Computed values

## AsP, Pb substituting for As in a sheet, 1 in 16
r²SCAN results
a: 3.446 Å
lattice parameter b: 5.936 Å
thickness between the outermost atoms: 2.026 Å
mean dopant–neighbour distance over the 3 closest atoms: 2.812 Å
per-atom area change ΔA/A0: 0.490 %

## Cd₇HgS₆Se₂ [No. 156], bismuth atom occupying a selenium lattice site (BiSe) (next to 4 Cd), 1 in 6
r²SCAN results
a: 4.210 Å
cell parameter along the c axis: 27.72 Å
mean dopant–neighbour distance over the 4 closest atoms: 2.821 Å
ΔV_atom/V_atom: 1.100 %

## Ta4AlC3 [P63/mmc], Cu substituting for Al, 25% Cu
r²SCAN results
a: 3.125 Å
cell parameter along the c axis: 24.01 Å
mean dopant–neighbour distance over the 12 closest atoms: 2.936 Å
ΔV_atom/V_atom: -0.704 %

## In₂PbCl₂Br₂ [No. 2], gallium atom occupying a lead lattice site (GaPb), 1 in 5
rVV10 results
a: 4.339 Å
lattice parameter b: 7.094 Å
cell parameter along the c axis: 8.319 Å
mean dopant–neighbour distance over the 6 closest atoms: 2.715 Å
ΔV_atom/V_atom: -4.123 %

## Ga₄NP₂As [No. 115], selenium atom occupying an arsenic lattice site (SeAs), 1 in 4
r²SCAN results
a: 3.747 Å
cell parameter along the c axis: 10.48 Å
mean dopant–neighbour distance over the 4 closest atoms: 2.502 Å
ΔV_atom/V_atom: 0.853 %

## RbKAg₂Te₂ [No. 164], lead atom occupying a silver lattice site (PbAg), 1 in 8
r²SCAN results
a: 4.882 Å
cell parameter along the c axis: 10.00 Å
mean dopant–neighbour distance over the 3 closest atoms: 3.076 Å
ΔV_atom/V_atom: 3.856 %

## V₄GeSe₈ [No. 216], antimony atom occupying a germanium lattice site (Sb_Ge), 1 in 4
r²SCAN results
a: 10.41 Å
mean dopant–neighbour distance over the 4 closest atoms: 2.714 Å
ΔV_atom/V_atom: 0.938 %

## wurtzite AlN [P63mc], Au substituting for Al, 1 in 36
r²SCAN results
a: 3.119 Å
cell parameter along the c axis: 5.002 Å
mean dopant–neighbour distance over the 4 closest atoms: 2.159 Å
ΔV_atom/V_atom: 1.262 %

## ScFeIrRh [F-43m]
r²SCAN results
a: 6.216 Å

## MgCu2-type CeNi₂, silver atom occupying a nickel lattice site (AgNi), 1 in 16
r²SCAN results
a: 7.185 Å
mean dopant–neighbour distance over the 6 closest atoms: 2.594 Å
ΔV_atom/V_atom: 2.781 %

## K₃H₂F [No. 71], selenium atom occupying a fluorine lattice site (SeF), 1 in 5
HSE06 results
a: 4.067 Å
lattice parameter b: 5.687 Å
cell parameter along the c axis: 11.90 Å
mean dopant–neighbour distance over the 6 closest atoms: 3.122 Å
ΔV_atom/V_atom: 7.295 %

## TaMnTe₂ [No. 14]
rVV10 results
a: 8.344 Å
lattice parameter b: 6.245 Å
cell parameter along the c axis: 8.013 Å
crystal density: 8.629 g/cm^3
mean nearest-neighbour (NN) spacing: 2.541 Å
β (conventional cell): 115.1 degrees

## Ta₂WMoO₁₁ [No. 160], zirconium atom occupying a tantalum lattice site (ZrTa) (site 2 of 2), 1 in 4
r2SCAN+rVV10 results
a: 5.682 Å
cell parameter along the c axis: 25.17 Å
mean dopant–neighbour distance over the 6 closest atoms: 2.066 Å
ΔV_atom/V_atom: 2.345 %

## Cs2Ge3Te5 [C2/m], Si substituting for Ge (6-fold site), 1 in 9
r²SCAN results
a: 17.75 Å
lattice parameter b: 4.368 Å
cell parameter along the c axis: 11.29 Å
mean dopant–neighbour distance over the 6 closest atoms: 2.916 Å
ΔV_atom/V_atom: -0.471 %

## D024 TiPt3 [P63/mmc], La substituting for Ti (site 2 of 2), 1 in 8
r²SCAN results
a: 5.605 Å
cell parameter along the c axis: 9.126 Å
mean dopant–neighbour distance over the 12 closest atoms: 2.882 Å
ΔV_atom/V_atom: 2.942 %

## SrMg2Zn2Ge2 [R-3m], In substituting for Ge, 1 in 8
PBEsol results
a: 4.440 Å
cell parameter along the c axis: 25.14 Å
mean dopant–neighbour distance over the 10 closest atoms: 2.996 Å
ΔV_atom/V_atom: 1.305 %

## Ti₅Rh₃ [No. 229], copper atom occupying a rhodium lattice site (CuRh), 1 in 12
r²SCAN results
a: 6.204 Å
mean dopant–neighbour distance over the 8 closest atoms: 2.684 Å
ΔV_atom/V_atom: -0.079 %

## UV₂O₆ [No. 12]
PBEsol results
a: 9.868 Å
lattice parameter b: 3.677 Å
cell parameter along the c axis: 6.721 Å
crystal density: 6.921 g/cm^3
mean nearest-neighbour (NN) spacing: 1.929 Å
β (conventional cell): 120.9 degrees

## ZnGeO₃ (zinc metagermanate) [No. 62], cobalt atom occupying a germanium lattice site (CoGe), 1 in 8
r²SCAN results
a: 5.080 Å
lattice parameter b: 7.330 Å
cell parameter along the c axis: 5.002 Å

## VSnPt₂Se₈ [No. 10], lead atom occupying a tin lattice site (Pb_Sn), 1 in 4
r2SCAN+rVV10 results
a: 6.574 Å
lattice parameter b: 3.713 Å
cell parameter along the c axis: 10.83 Å
mean dopant–neighbour distance over the 6 closest atoms: 2.874 Å
ΔV_atom/V_atom: 0.606 %

## TaMoRu₃Pt₃ [No. 187], nickel atom occupying a ruthenium lattice site (NiRu), 1 in 9
r²SCAN results
a: 5.540 Å
cell parameter along the c axis: 4.405 Å
mean dopant–neighbour distance over the 12 closest atoms: 2.735 Å
ΔV_atom/V_atom: -0.635 %

## NbVCu₂Ge₄ [No. 99]
r²SCAN results
a: 3.638 Å
cell parameter along the c axis: 8.790 Å

## Ca₅Ir₃O₁₂ [No. 189], manganese atom occupying an iridium lattice site (MnIr), 1 in 6
r²SCAN results
a: 9.374 Å
cell parameter along the c axis: 3.185 Å
mean dopant–neighbour distance over the 6 closest atoms: 1.946 Å
ΔV_atom/V_atom: -0.441 %

## RbNa2Bi [Pmmn], As substituting for Bi, 25% As
HSE06 results
a: 5.386 Å
lattice parameter b: 7.207 Å
cell parameter along the c axis: 7.607 Å
mean dopant–neighbour distance over the 6 closest atoms: 3.040 Å
ΔV_atom/V_atom: -4.697 %